## Ag at the Σ3(111)[1-10] symmetric tilt CTB of fcc Cu, substitutional at Cu site, 6.02 solute atoms/nm²
r2SCAN results
remark: the solute's site lies off the boundary plane
shortest Ag-Cu contact: 2.53 Å
Bader-analysis charge state of the silver solute (negative = electrons gained): -0.18 e
expansion normal to the boundary relative to the clean boundary: 0.20 Å